Calculations on N at an interstitial site (N_i) in rhombohedral BaNi12B6 in R-3m with r²SCAN yield a binding energy of one added N atom of -0.86 eV, a volume that one added N atom takes up of 8.5 Å³ and a change of the cell's net moment with one N atom added of 0.00 μB. With r²SCAN, we obtain for N at an interstitial site (N_i) in rhombohedral LuBiO2 in R-3m a binding energy of one added N atom of -1.20 eV, a volume that one added N atom takes up of 2.7 Å³ and a change of the cell's net moment with one N atom added of 0.00 μB. Calculations on N at an interstitial site (N_i) in triclinic Gd3Y13O24 in P1 with r²SCAN (remark: with one O atom pushed out of its site) yield a binding energy of one added N atom of -3.67 eV and a volume that one added N atom takes up of 6.7 Å³. Calculations on N at an interstitial site (N_i) in monoclinic ZnRuO4 in P2/c with r²SCAN (remark: may include the filling of a band, with the framework broken) yield a binding energy of one added N atom of -2.07 eV. With r²SCAN, we obtain for N at an interstitial site (N_i) in D88 Zr5Si3 a binding energy of one added N atom of 3.84 eV, a volume that one added N atom takes up of -3.8 Å³ and a change of the cell's net moment with one N atom added of 0.00 μB. Calculations on interstitial N in Ta3Ge in I-4 with r²SCAN (remark: for that concentration alone) yield a binding energy of one added N atom of 1.23 eV. With r²SCAN, we obtain for interstitial N in Ir2BeGa in Fm-3m a binding energy of one added N atom of -2.42 eV, a volume that one added N atom takes up of 7.8 Å³ and a change of the cell's net moment with one N atom added of 0.00 μB. Calculations on N at an interstitial site (N_i) in orthorhombic Fe7Ni5 in Cmmm with r²SCAN yield a binding energy of one added N atom of -0.29 eV, a volume that one added N atom takes up of 5.7 Å³ and a change of the cell's net moment with one N atom added of -1.1 μB. Calculations on N at an interstitial site (N_i) in tetragonal HfNbCu in P4/nmm with r²SCAN yield a binding energy of one added N atom of 2.80 eV, a volume that one added N atom takes up of 7.8 Å³ and a change of the cell's net moment with one N atom added of 0.00 μB. With r²SCAN, we obtain for interstitial N in Fe5GeB2 in I4/mcm a binding energy of one added N atom of -2.04 eV, a volume that one added N atom takes up of 7.9 Å³ and a change of the cell's net moment with one N atom added of -0.75 μB. With r2SCAN+rVV10, we obtain for N at an interstitial site (N_i) in orthorhombic Hg2BeTe3 in Cmc2_1 (remark: may include the filling of a band) a binding energy of one added N atom of -1.74 eV. Calculations on N at an interstitial site (N_i) in orthorhombic La4Pd3Sn in Pmm2 with r²SCAN yield a binding energy of one added N atom of 1.90 eV, a volume that one added N atom takes up of 6.9 Å³ and a change of the cell's net moment with one N atom added of 0.00 μB. With r²SCAN, we obtain for N at an interstitial site (N_i) in monoclinic Ti2V2C3 in C2/m a binding energy of one added N atom of 2.06 eV, a volume that one added N atom takes up of -1.0 Å³ and a change of the cell's net moment with one N atom added of 0.00 μB. With r²SCAN, we obtain for N at an interstitial site (N_i) in orthorhombic Mg2Ag3Ga in Cmmm a binding energy of one added N atom of -0.47 eV, a volume that one added N atom takes up of 7.5 Å³ and a change of the cell's net moment with one N atom added of 0.00 μB. Calculations on interstitial N in Ti4Ga2AlGe5 in I-4m2 with r²SCAN yield a binding energy of one added N atom of 0.78 eV, a volume that one added N atom takes up of 8.1 Å³ and a change of the cell's net moment with one N atom added of 0.00 μB. With r²SCAN, we obtain for interstitial N in Rh7B3 in P63mc a binding energy of one added N atom of -1.53 eV, a volume that one added N atom takes up of 11.0 Å³ and a change of the cell's net moment with one N atom added of 0.00 μB. With r²SCAN, we obtain for N at an interstitial site (N_i) in half-Heusler MgCuSn a binding energy of one added N atom of -1.24 eV, a volume that one added N atom takes up of 14.4 Å³ and a change of the cell's net moment with one N atom added of 0.00 μB. With r²SCAN, we obtain for N at an interstitial site (N_i) in monoclinic Ca2CuGa3 in Cm a binding energy of one added N atom of 0.43 eV, a volume that one added N atom takes up of 9.2 Å³ and a change of the cell's net moment with one N atom added of 0.00 μB. With r²SCAN, we obtain for interstitial N in Hf3BN2 in Immm a binding energy of one added N atom of -0.87 eV, a volume that one added N atom takes up of 6.0 Å³ and a change of the cell's net moment with one N atom added of 0.00 μB. With r²SCAN, we obtain for N at an interstitial site (N_i) in orthorhombic Ca3Ga2Sn2 in Immm a binding energy of one added N atom of 0.27 eV, a volume that one added N atom takes up of 9.7 Å³ and a change of the cell's net moment with one N atom added of 0.00 μB. With r²SCAN, we obtain for N at an interstitial site (N_i) in hexagonal IrZn15 in P-6m2 a binding energy of one added N atom of -1.44 eV, a volume that one added N atom takes up of 13.0 Å³ and a change of the cell's net moment with one N atom added of 0.00 μB. With revTPSS, we obtain for interstitial N in Ti3Cu2 in I4/mmm a binding energy of one added N atom of 3.82 eV, a volume that one added N atom takes up of 5.5 Å³ and a change of the cell's net moment with one N atom added of 0.00 μB. Calculations on interstitial N in A15 Nb3Si in Pm-3n with r²SCAN yield a binding energy of one added N atom of 0.80 eV, a volume that one added N atom takes up of 7.2 Å³ and a change of the cell's net moment with one N atom added of 0.00 μB. Calculations on N at an interstitial site (N_i) in orthorhombic NiIr2 in Immm with BEEF-vdW yield a binding energy of one added N atom of -2.43 eV, a volume that one added N atom takes up of 8.1 Å³ and a change of the cell's net moment with one N atom added of 0.00 μB.